1. the reaction SiH4* → SiH3* + H* on Mo(321) precovered with 1.8 acac per nm², 1.67 nm² cell, acac: acetylacetonate: harmonic transition-state theory on rev-vdW-DF2 (remark: this method missed its lab check on clean surfaces' barriers; an adsorbed state may be short-lived; it may split as it lands; the layer has a lower arrangement that the search missed) log10 of the forward rate constant in s⁻¹ at 200 °C 12.5, log10 of the forward rate constant in s⁻¹ at 300 °C 12.6, log10 of the forward rate constant in s⁻¹ at 400 °C 12.7
2. reaction Al(dmap)Cl* → AlCl* + dmap* on Al/Cu-terminated θ-CuAl2(101), dmap: 1-dimethylamino-2-propoxide: harmonic transition-state theory on rev-vdW-DF2 (remark: this method missed its lab check on barriers) log10 of the forward rate constant in s⁻¹ at 200 °C -0.3, log10 of the forward rate constant in s⁻¹ at 300 °C 2.1, log10 of the forward rate constant in s⁻¹ at 400 °C 3.9, 300 °C reverse rate constant per site at unit coverages, log10(k/s⁻¹) 6.7
3. the reaction ZrCpCl3* + AlCl3* → ZrCpCl2* + AlCl4* on Al-terminated D023-ZrAl3(110): harmonic transition-state theory on optB88-vdW//rev-vdW-DF2 (remark: the same calculation in rev-vdW-DF2 missed its lab check on barriers; further bonds break past the saddle) lg(kf/s⁻¹) at 200 °C, site-normalised, unit coverages 6.4, lg(kf/s⁻¹) at 300 °C, site-normalised, unit coverages 7.4, lg(kf/s⁻¹) at 400 °C, site-normalised, unit coverages 8.0, 300 °C reverse rate constant per site at unit coverages, log10(k/s⁻¹) 7.1
4. reaction Ru(Me-amd)(CO)2* → Ru(CO)2* + Me-amd* on Al/Ru-terminated RuAl(110), Me-amd: N,N'-dimethylacetamidinate: harmonic transition-state theory on r2SCAN+rVV10//rev-vdW-DF2 (remark: the same calculation in rev-vdW-DF2 missed its lab check on barriers; only an estimate, as no saddle converged; the slab's lower magnetic state isn't used) log10 of the forward rate constant in s⁻¹ at 200 °C 4.2, log10 of the forward rate constant in s⁻¹ at 300 °C 5.7, log10 of the forward rate constant in s⁻¹ at 400 °C 6.8, 300 °C reverse rate constant per site at unit coverages, log10(k/s⁻¹) 5.5
5. surface reaction N₂O(ads) → N₂(ads) + O(ads) on Ir(111) precovered with 1.9 ethylcyclopentadienyl groups per nm², 1.61 nm² cell: harmonic transition-state theory on optB88-vdW//rev-vdW-DF2 (remark: the same calculation in rev-vdW-DF2 missed its lab check on clean surfaces' barriers; no saddle was found on the path) log10 of the forward rate constant in s⁻¹ at 200 °C 13.0, log10 of the forward rate constant in s⁻¹ at 300 °C 13.1, log10 of the forward rate constant in s⁻¹ at 400 °C 13.1, 300 °C reverse rate constant per site at unit coverages, log10(k/s⁻¹) -4.6, log10 γ (reaction probability per gas-phase collision with the surface, no blocking by the layer, 300 °C) 0.0
6. the reaction cyclo[CH(O)CH2CH2CHCHCH2CH2CH]* → cyclo[C(O)CH2CH2CHCHCH2CH2CH]* + H* on Pt(111): harmonic transition-state theory on r2SCAN+rVV10//rev-vdW-DF2 (remark: the same calculation in rev-vdW-DF2 missed its lab check on barriers; the barrier may be far too high, as the top wasn't joined to the reactant; no saddle, as the path falls straight to the products) log10 of the forward rate constant in s⁻¹ at 200 °C 11.5, log10 of the forward rate constant in s⁻¹ at 300 °C 11.9, log10 of the forward rate constant in s⁻¹ at 400 °C 12.2, 300 °C reverse rate constant per site at unit coverages, log10(k/s⁻¹) 1.7
7. AlH(CH₃)₂* ⟶ AlH(CH₃)* + CH₃* on Al/Rh-terminated RhAl(110) with a PF₃ areal density of 3.0 per nm², 1.01 nm² cell: harmonic transition-state theory on r2SCAN+rVV10//rev-vdW-DF2 (remark: the same calculation in rev-vdW-DF2 missed its lab check on clean surfaces' barriers; the layer rearranges into a higher form than its reference, and a lower one may exist) log10 of the forward rate constant in s⁻¹ at 200 °C 11.0, log10 of the forward rate constant in s⁻¹ at 300 °C 11.3, log10 of the forward rate constant in s⁻¹ at 400 °C 11.5, log10 γ (reaction probability per gas-phase collision with the surface, no blocking by the layer, 300 °C) 0.0
8. elementary step SiF₂I₂* → SiFI₂* + F* at the Si/Ti-terminated (0001) surface of Ti₅Si₃: harmonic transition-state theory on rev-vdW-DF2 (remark: this method missed its lab check on barriers; the program warned about an electronic state; an adsorbate has partly split; the barrier may be too low, as DFT didn't follow the whole path; it probably has a faster way to split) log10 of the forward rate constant in s⁻¹ at 200 °C 10.1, log10 of the forward rate constant in s⁻¹ at 300 °C 10.6, log10 of the forward rate constant in s⁻¹ at 400 °C 10.9
9. reaction TiCpCl3* → TiCpCl2* + Cl* on Al-terminated Al3Ti(110) precovered with 7.1 CH3 per nm², 1.4 nm² cell: harmonic transition-state theory on rev-vdW-DF2 (remark: this method missed its lab check on clean surfaces' barriers; an adsorbed state may be short-lived; the layer has a lower arrangement that the search missed; the saddle has no imaginary mode on a rigid slab; the program warned about an electronic state; the search may have missed a lower arrangement of the layer; the layer is metastable; may be too fast, as any rise to the separated fragments isn't counted) log10 of the forward rate constant in s⁻¹ at 200 °C 2.7, log10 of the forward rate constant in s⁻¹ at 300 °C 4.5, log10 of the forward rate constant in s⁻¹ at 400 °C 5.7
10. conversion of adsorbed CHCHCCHCHCHCC and adsorbed oxygen into adsorbed CHCHCCCHCHCC and adsorbed OH on Rh(100): harmonic transition-state theory on r2SCAN+rVV10//rev-vdW-DF2 (remark: the same calculation in rev-vdW-DF2 missed its lab check on barriers) lg(kf/s⁻¹) at 200 °C, site-normalised, unit coverages -1.7, lg(kf/s⁻¹) at 300 °C, site-normalised, unit coverages 0.8, lg(kf/s⁻¹) at 400 °C, site-normalised, unit coverages 2.6, 300 °C reverse rate constant per site at unit coverages, log10(k/s⁻¹) 2.4
11. HCO(ads) → CO(ads) + H(ads) on Al/Cu-terminated η2-CuAl(001) in the b < c < a axis setting: harmonic transition-state theory on RPBE//rev-vdW-DF2 log10 of the forward rate constant in s⁻¹ at 200 °C 7.6, log10 of the forward rate constant in s⁻¹ at 300 °C 8.7, log10 of the forward rate constant in s⁻¹ at 400 °C 9.5, 300 °C reverse rate constant per site at unit coverages, log10(k/s⁻¹) 11.2
12. reaction SiH₂I₂* → SiHI₂* + H* on Si-terminated tetragonal MoSi₂(112) precovered with 2.4 (CH₃)₃CN per nm², 1.65 nm² cell: harmonic transition-state theory on r2SCAN+rVV10//rev-vdW-DF2 (remark: the same calculation in rev-vdW-DF2 missed its lab check on clean surfaces' barriers; the barrier may be too low, as DFT didn't follow the whole path) log10 of the forward rate constant in s⁻¹ at 200 °C 7.6, log10 of the forward rate constant in s⁻¹ at 300 °C 8.6, log10 of the forward rate constant in s⁻¹ at 400 °C 9.3, 300 °C reverse rate constant per site at unit coverages, log10(k/s⁻¹) -2.0, log10 γ (reaction probability per gas-phase collision with the surface, no blocking by the layer, 300 °C) -4.8
13. reaction Ru(dmpd)2* + O* → Ru(CH3C(CH2)CC(CH2)CH3)(dmpd)* + OH* on Ru(10-11), dmpd: 2,4-dimethylpentadienyl: harmonic transition-state theory on optB88-vdW//rev-vdW-DF2 (remark: the same calculation in rev-vdW-DF2 missed its lab check on barriers) lg(kf/s⁻¹) at 200 °C, site-normalised, unit coverages 4.5, lg(kf/s⁻¹) at 300 °C, site-normalised, unit coverages 6.0, lg(kf/s⁻¹) at 400 °C, site-normalised, unit coverages 7.1
14. elementary step CH₃N(CH₂)CH₂CH₂N(CH₃)CH₃* + * → CH₃N(CH)CH₂CH₂N(CH₃)CH₃* + H* on Ni₂Al₃(101̄1) with Al termination: harmonic transition-state theory on rev-vdW-DF2 (remark: this method missed its lab check on barriers; the barrier may be too low, as DFT didn't follow the whole path) log10 of the forward rate constant in s⁻¹ at 200 °C 2.6, log10 of the forward rate constant in s⁻¹ at 300 °C 4.6, log10 of the forward rate constant in s⁻¹ at 400 °C 6.1, 300 °C reverse rate constant per site at unit coverages, log10(k/s⁻¹) 4.2
15. the reaction WO2Cl2* → WOCl2* + O* on Si-terminated tetragonal WSi2(112) precovered with 4.8 CH3 per nm², 1.24 nm² cell: harmonic transition-state theory on r2SCAN+rVV10//rev-vdW-DF2 (remark: the same calculation in rev-vdW-DF2 missed its lab check on clean surfaces' barriers; the surface itself rearranges; the layer rearranges into a higher form than its reference, and a lower one may exist; the saddle has no imaginary mode on a rigid slab; may be too fast, as any rise to the separated fragments isn't counted) log10 of the forward rate constant in s⁻¹ at 200 °C 9.4, log10 of the forward rate constant in s⁻¹ at 300 °C 9.9, log10 of the forward rate constant in s⁻¹ at 400 °C 10.3
16. the reaction SiHCH3* → CH3* + SiH* on Si-terminated HfSi(210) (axes b < c < a): harmonic transition-state theory on rev-vdW-DF2 (remark: this method missed its lab check on barriers) log10 of the forward rate constant in s⁻¹ at 200 °C 1.9, log10 of the forward rate constant in s⁻¹ at 300 °C 3.9, log10 of the forward rate constant in s⁻¹ at 400 °C 5.3, 300 °C reverse rate constant per site at unit coverages, log10(k/s⁻¹) 11.2
17. dissociation of SiH₃N(C(CH₃)(NCH(CH₃)₂))(CH(CH₃)₂)* into SiH₂N(C(CH₃)(NCH(CH₃)₂))(CH(CH₃)₂)* and H* on the Si-terminated CoSi₂(111) surface: harmonic transition-state theory on optB88-vdW//rev-vdW-DF2 (remark: the same calculation in rev-vdW-DF2 missed its lab check on barriers; a lower, chelated state may have been missed) log10 of the forward rate constant in s⁻¹ at 200 °C 6.3, log10 of the forward rate constant in s⁻¹ at 300 °C 7.3, log10 of the forward rate constant in s⁻¹ at 400 °C 8.0
18. reaction Ti(CH3)2Cp2* → Ti(cyclo[CCHCHCHCH])(CH3)2(Cp)* + H* on Si/Ti-terminated C54-TiSi2(131) (axes a < b < c): harmonic transition-state theory on RPBE//rev-vdW-DF2 log10 of the forward rate constant in s⁻¹ at 200 °C 2.8, log10 of the forward rate constant in s⁻¹ at 300 °C 4.5, log10 of the forward rate constant in s⁻¹ at 400 °C 5.8, log10 of the probability of reaction per surface impingement from the gas at 300 °C -9.9
19. reaction Ni(tmeda)Cl2* → Ni(CH3N(CH2)CH2CH2N(CH3)CH3)Cl2* + H* on Al/Ni-terminated NiAl(110) precovered with 3.0 CH3CH(CH2)CH3 per nm², 1.64 nm² cell, tmeda: tetramethylethylenediamine: harmonic transition-state theory on RPBE//rev-vdW-DF2 (remark: the barrier may be far too high, as the path may not begin at the reactant's lowest pose; the barrier may be too low, as DFT didn't follow the whole path; may be too fast, as any rise to the separated fragments isn't counted; may be bound too weakly, as this method favours another spin; the reactant is unbound in this method, so this means little) log10 of the forward rate constant in s⁻¹ at 200 °C -19.6, log10 of the forward rate constant in s⁻¹ at 300 °C -14.2, log10 of the forward rate constant in s⁻¹ at 400 °C -10.3
20. SiH₃CH₃* dissociation to SiH₂CH₃* and H* on the Ni/Si-terminated NiSi(111) surface at a preadsorbed CO coverage of 8.6 nm⁻², 1.16 nm² cell: harmonic transition-state theory on optB88-vdW//rev-vdW-DF2 (remark: the same calculation in rev-vdW-DF2 missed its lab check on clean surfaces' barriers; the surface itself rearranges) log10 of the forward rate constant in s⁻¹ at 200 °C 0.2, log10 of the forward rate constant in s⁻¹ at 300 °C 2.1, log10 of the forward rate constant in s⁻¹ at 400 °C 3.4, log10 γ (reaction probability per gas-phase collision with the surface, no blocking by the layer, 300 °C) -9.4
21. reaction W(C6H6)* + O* → W(cyclo[CCHCHCHCHCH])* + OH* on W(110): harmonic transition-state theory on r2SCAN+rVV10//rev-vdW-DF2 (remark: the same calculation in rev-vdW-DF2 missed its lab check on barriers; an adsorbate's ring lies on the surface, and has nearly left its metal; the barrier may be far too high, as the path may not begin at the reactant's lowest pose) lg(kf/s⁻¹) at 200 °C, site-normalised, unit coverages -9.0, lg(kf/s⁻¹) at 300 °C, site-normalised, unit coverages -5.0, lg(kf/s⁻¹) at 400 °C, site-normalised, unit coverages -2.2, 300 °C reverse rate constant per site at unit coverages, log10(k/s⁻¹) 1.4
22. SiH₃CH₃* → CH₃* + SiH₃* on I-precovered, Si-terminated Mo₃Si(110) (5.9 I/nm²), 1.35 nm² cell: harmonic transition-state theory on RPBE//rev-vdW-DF2 (remark: the layer rearranges into a higher form than its reference, and a lower one may exist; the reactant is unbound in this method, so this means little) log10 of the forward rate constant in s⁻¹ at 200 °C -16.5, log10 of the forward rate constant in s⁻¹ at 300 °C -12.0, log10 of the forward rate constant in s⁻¹ at 400 °C -8.9
23. reaction Ta(N(CH3)2)5(NH3)* → Ta(HN(CH3)2)(N(CH3)2)4(NH2)* on N-terminated ε-TaN(10-11): harmonic transition-state theory on rev-vdW-DF2 (remark: this method missed its lab check on barriers; further bonds break past the saddle) log10 of the forward rate constant in s⁻¹ at 200 °C 6.5, log10 of the forward rate constant in s⁻¹ at 300 °C 7.1, log10 of the forward rate constant in s⁻¹ at 400 °C 7.5, log10 of the reverse rate constant in s⁻¹ at 300 °C -1.3
24. the reaction Hf(NH2)Br2* → Hf(NH)Br2* + H* on Hf/N-terminated HfN(100): harmonic transition-state theory on r2SCAN+rVV10//rev-vdW-DF2 (remark: the same calculation in rev-vdW-DF2 missed its lab check on barriers; the barrier may be too low, as DFT didn't follow the whole path) log10 of the forward rate constant in s⁻¹ at 200 °C 7.2, log10 of the forward rate constant in s⁻¹ at 300 °C 8.2, log10 of the forward rate constant in s⁻¹ at 400 °C 8.9, 300 °C reverse rate constant per site at unit coverages, log10(k/s⁻¹) 2.5